BaCaO6Ru2 in Pmn21 (P = 7.5 GPa) was studied in PBEsol+DMFT, where its calculated energy band gap equals 0.0 eV.
Within r²SCAN, CoCuSe4Sn in Imma is found to have a ΔH_f of -0.4 eV atom⁻¹.
Within PBEsol, Ge5Ta4V2 in Ibam is found to have an electronic DOS in a window of about ±0.4 eV centered on the Fermi energy of 0.578 states/eV per atom.
BaO4PtTl2 in I-4m2 (in the K2BaPtO4 lattice) was studied in r2SCAN+rVV10 (remark: doubtful: a missing or small moment may come from starting with too little spin, or none), where its electronic DOS in a window of about ±0.2 eV centered on the Fermi energy equals 1.167 states/eV per atom.
Within HISS, Ca2O8V3 in C2/m (biaxially strained by +1.5% in the (001) plane, cell otherwise fixed) is found to have a calculated energy band gap of 3.8 eV.
Within SCAN, A15 Cr3Si is found to have an electronic DOS in a window of about ±0.2 eV centered on the Fermi energy of 0.637 states/eV per atom.
InMg2NaSe4 in C2 was studied in r²SCAN, where its atomic volume equals 28 A^3/atom.
Within r²SCAN, Cu2Pd2Sn in C2/m (+2% equibiaxial strain in (001)) is found to have a unit-cell edge length a of 8.344 Å, a unit cell dimension b of 4.109 Å, a unit cell dimension c of 5.896 Å, a ρ_calc of 10.22 g/cm3, an average distance from each atom to its closest neighbor of 2.613 Å and a shortest Pd nearest-neighbour distance of 2.688 Å.